Calculated properties

DFT (r2SCAN) gives InOF (indium oxyfluoride) in P2₁/c, #14 (remark: without LO-TO splitting) an ω_max(Γ) of 648 1/cm.
PET-OMAD-S (machine-learned potential) gives In5PSb4 in R3m (remark: without LO-TO splitting) an ω_max(Γ) of 296 1/cm.
DFT-PBEsol gives VMo3 in P4/mmm a bulk elastic modulus of 263 GPa.
vdW-DF2 predicts that La₂RhZnC in P4/mmm, #123 has a formation energy of -0.51 eV/atom.
DFT (r2SCAN) predicts that ordered Sc₀.₅Ga₀.₅N in P3̄m1, #164 has a cell volume per atom of 10.5 Å^3/atom.
hybrid DFT (HSE06) predicts that CsNaZnS₂ in C2/c, #15 has a formation energy of -1.16 eV/atom.
DFT (r2SCAN) gives Fr₂AgBiBr₅Cl in I4mm, #107 (remark: doubtful) a hole effective mass (harmonic mean over directions) of 0.404 m₀.
DFT-PBEsol predicts that YAgSe₂ in P3̄m1, #164 has a cell volume per atom of 22.9 Å^3/atom.
r2SCAN+SOC predicts that BaAu₂GeTe₄ in I222, #23 has a formation energy of -0.59 eV/atom.
hybrid DFT (HSE06) gives Ag₂BiGaS₄ in I4̄, #82 a cell volume per atom of 25.0 Å^3/atom.
vdW-DF-C09 predicts that BaPdSn in P63/mmc (remark: without LO-TO splitting) has an ω_max(Γ) of 174 1/cm.
DFT (r2SCAN) predicts that BeZn₄Se₃Te₂ in Imm2, #44 has an a-axis length of 4.065 angstrom, a b-axis lattice constant of 4.075 angstrom, a c lattice constant of 28.75 angstrom, a theoretical density of 5.318 g/cm³ and an average nearest-neighbor distance ⟨dNN⟩ of 2.467 angstrom.
DFT (r2SCAN) gives SrMg₂Au in Cmcm, #63 a softest optical mode frequency at q = 0 (negative if unstable) of 53.21 1/cm.
r2SCAN+rVV10 gives BeCd₄Se₂Te₃ in Cm, #8 a calculated VBM–CBM gap of 1.09 eV.
DFT-PBEsol gives CaO₂ (calcium peroxide) in Immm, #71 ((100)-plane biaxial strain: -2.25%) (remark: without LO-TO splitting) an ω_max(Γ) of 901 1/cm.
DFT-PBEsol predicts that Mg₂ZnTe₃ in Cc, #9 has a softest optical mode frequency at q = 0 (negative if unstable) of 37.69 1/cm.
DFT-PBEsol gives MgInSc₂Ni in Cmcm, #63 a formation energy of -0.36 eV/atom.
r2SCAN+rVV10 predicts that Cu₂CrS₄ in I4̄2m, #121 (pressurized to 4 GPa) has an a-axis length of 5.141 angstrom, a c lattice constant of 9.314 angstrom, a theoretical density of 4.147 g/cm³, an average nearest-neighbor distance ⟨dNN⟩ of 2.148 angstrom, a minimum first-shell distance around S of 2.117 angstrom and a longest S bond length in the first coordination shell of 2.226 angstrom.
hybrid DFT (HSE06) predicts that Lu2Zr2Se7 in Fd-3m has a calculated Eg^dir of 0.815 eV.
DFT-PBEsol gives NbCoNiAl in F4̄3m, #216 (pressurized to 4.5 GPa) a softest optical mode frequency at q = 0 (negative if unstable) of 112.2 1/cm.
hybrid DFT (HSE06) gives ordered CdSe₀.₂₅Te₀.₇₅ in I4̄2m, #121 a calculated VBM–CBM gap of 1.44 eV.
rVV10 predicts that GeV₂S₄Se₂ in P3̄m1, #164 has a calculated VBM–CBM gap of 0.00 eV.
hybrid DFT (HSE06) predicts that Ta4Mo in R-3m has a DOS near EF (about ±0.2 eV) of 0.835 states/eV per atom, an arithmetic mean of the Voigt and Reuss shear moduli of 78.11 GPa, a Hill-averaged Young's modulus of 209.1 GPa, a c11 of 312.1 GPa, a c12 of 178.9 GPa and a c13 of 152.1 GPa.
hybrid DFT (HSE06) predicts that TlYTe₂ in R3m, #160 (remark: without LO-TO splitting) has an ω_max(Γ) of 177 1/cm.